Simulation summary

| Formula | Symmetry | System | Method | Remark | Result |
|---|---|---|---|---|---|
| Mg5Ag6Au | Immm | - | r2SCAN meta-GGA | - | width of the hyperbolic region 0.00 eV; mean imaginary part of the interband dielectric function from 800 to 2500 nm 26 |
| InVSbO6 | #15 | - | r²SCAN+U | - | effective electron mass at 3° to the a* axis 1.8 mₑ; me* at 3° from c 3.8 mₑ; electron effective mass me* along the b direction 9.7 mₑ |
| AuGaSn | #216 | 119Sn Mössbauer parameters | r2SCAN meta-GGA | - | isomeric shift of Sn referred to CaSnO3 or SnO2 2.30 mm/s; Mössbauer quadrupole splitting of tin 0.00 mm/s |
| Pd3Pt2Zn2 | C2/m | - | r2SCAN meta-GGA | - | mean net atomic charge of Pd from Bader analysis -0.08 e; mean net atomic charge of Pt from Bader analysis -0.51 e; mean net atomic charge of Zn from Bader analysis 0.63 e |
| TlBa2SbS5 | #36 | - | r²SCAN+rVV10 | - | E_f -1.31 eV per atom |
| Sr2Ag5Zn4 | Fmmm | - | r2SCAN meta-GGA | - | Sr-site Vzz 4.00 ×10²¹ V/m²; asymmetry parameter η of the Sr EFG tensor 0.34; Sr NQCC (absolute value) 29.5 MHz; frequency of the uppermost Sr NQR line 4.87 MHz; Zn-site Vzz -4.08 ×10²¹ V/m²; asymmetry parameter η of the Zn EFG tensor 0.33 |
| Mg3WO6 | #148 | - | r2SCAN meta-GGA | - | conduction-band effective mass 4.20 mₑ |
| TaRu2 | Pnma | - | r2SCAN meta-GGA | - | resistivity–mean free path product along the worst axis 28.9 ×10⁻¹⁶ Ω m² |
| Hf6GeSb2 | #189 | - | r2SCAN meta-GGA | - | DOS at the Fermi level (SOC included) 0.33 per eV per atom |
| Rb4LaCe3Se8 | #166 | - | r²SCAN+rVV10 | - | nearest-neighbour bond length d(Ce–Se) 3.00 Å; nearest-neighbour bond length d(La–Se) 3.02 Å; nearest-neighbour bond length d(Rb–Se) 3.44 Å |
| K3BAs2 | #15 | - | r²SCAN+rVV10 shifted to the HSE06 gap | - | n(0) 2.23; electronic dielectric constant 4.96; refractive index at 589 nm 2.53; long-wavelength birefringence 0.719; optical anisotropy Δn (589 nm) 1.164; absorption threshold for vertical transitions at α = 1 μm⁻¹ 2.63 eV |
| CaZn3O4 | #38 | - | r2SCAN meta-GGA | - | number of 3d electrons per zinc atom in filled states 9.9; occupied Zn 3d band center relative to the valence band maximum -4.70 eV; number of 2p electrons per oxygen atom in filled states 5.4; occupied O 2p band center relative to the valence band maximum -2.27 eV |
| CsBiZnSe3 | #11 | - | r²SCAN+rVV10 | - | mean atomic volume 32.3 Å³ per atom |
| Ag2TcF6 | P42/mnm | - | r2SCAN meta-GGA | - | saturation magnetisation μ_0M_s 0.24 T |
| Ba4S | #221 | - | r²SCAN+rVV10 | - | plasma frequency 2.04 eV; Fermi velocity vF (rms) 2.80 ×10⁵ m/s; ρ·λ 34.0 ×10⁻¹⁶ Ω m² |
| Sc2Co2Sn2C | #12 | - | r2SCAN meta-GGA | - | DOS at the Fermi level (SOC included) 0.62 per eV per atom |
| AuSbS3 | P21/c | - | r²SCAN+rVV10 | - | elastic constant C11 31.3 GPa; elastic constant C12 8.4 GPa; elastic constant C13 13.8 GPa; elastic constant C22 51.7 GPa; elastic constant C23 11.1 GPa; elastic constant C33 19.7 GPa |
| CHLiO2 | #15 | - | r²SCAN+rVV10 | - | E_f -1.42 eV per atom |
| CsCdTiCl6 | C2 | - | r²SCAN+U+rVV10 | - | Cs-site Vzz -6.33 ×10²¹ V/m²; asymmetry parameter η of the Cs EFG tensor 0.02; Cs NQCC (absolute value) 0.525 MHz; frequency of the uppermost Cs NQR line 0.113 MHz; Cd-site Vzz 1.58 ×10²¹ V/m²; asymmetry parameter η of the Cd EFG tensor 0.64 |
| C14H10F6N2 | #2 | - | r²SCAN+rVV10 | - | m*_DOS (electrons) 11 mₑ; effective density of states in the conduction band at 300 K 9.5e+20 per cm³; energy offset of the second conduction band from the first 0.19 eV; hole mass 23 mₑ; density of states effective mass of holes 12 mₑ; effective density of states in the valence band at 300 K 9.8e+20 per cm³ |
| YbCd(OH)2Cl2 | #156 | - | r²SCAN+rVV10 | - | saturation magnetisation μ_0M_s 0.017 T; P(EF) -90 % |
| SrAl2Si2O8 | #165 | - | r²SCAN shifted to the HSE06 gap | - | absorption threshold for vertical transitions at α = 1 μm⁻¹ 7.31 eV; calculated absorption onset relative to the band gap 0.74 eV; absorption threshold for vertical transitions at α = 10 μm⁻¹ 8.26 eV; coefficient of direct absorption for 589 nm light 0.00 per μm; ideal solar conversion efficiency of a 0.5 micron thick PV cell without phonon-assisted absorption 0.0 % |
| Ti2Cu2Au | #127 | - | r2SCAN meta-GGA | - | ε″ (interband, 0.5 eV) 37; ε″ (interband, 0.75 eV) 24; ε″ (interband, 1 eV) 24; ε″ (interband, 1.25 eV) 28; ε″ (interband, 1.5 eV) 27; ε″ (interband, 2 eV) 25 |
| Pm2NpN4 | Pbam | - | HSE06 hybrid DFT | 4f levels left out | calculated band gap 2.18 eV |
| TaV14W | #65 | - | r2SCAN meta-GGA | - | mean net atomic charge of Ta from Bader analysis -0.36 e; mean net atomic charge of V from Bader analysis 0.12 e; mean net atomic charge of W from Bader analysis -1.38 e |
| Mg2Pd21P6 | #225 | - | r2SCAN meta-GGA | - | elastic constant C11 233 GPa; elastic constant C12 136 GPa; elastic constant C44 41.5 GPa |
| La12Fe6Ge | Im-3 | - | r2SCAN meta-GGA | - | maximum integrated spin magnetization within an atomic sphere 2.39 μB |
| NbFe4Pt5 | #123 | - | r2SCAN meta-GGA | - | net spin moment 0.00 μB/atom |
| PrAgAs2 | #62 | - | r2SCAN meta-GGA | - | G-modulus 45.3 GPa; Young's modulus (Y) 114 GPa; Poisson's ratio ν 0.26; calculated density 7.43 g/cm3; K 79.0 GPa; A^U 0.16 |
| LaPd9Bi2 | P4/mmm | - | r2SCAN meta-GGA | - | CIELAB lightness 81; a* value 0.00; b* 3; chroma C* 3 |
| Sc4AgAuGa2 | #166 | - | r2SCAN meta-GGA | - | E_f -0.62 eV per atom |
| TaCuZn2 | P4/mmm | - | r2SCAN meta-GGA | metallic, and in good metals electrons carry most of the heat | electronic heat conductivity λe at 300 K by the Wiedemann–Franz–Lorenz law 80 W/(m K); Pugh ratio (K/G) 2.14; speed of longitudinal sound waves 4.74 km/s; transverse speed of sound 2.54 km/s; Debye sound velocity vD 2.84 km/s; ΘD 350 K; κL,min 0.94 W/(m K) |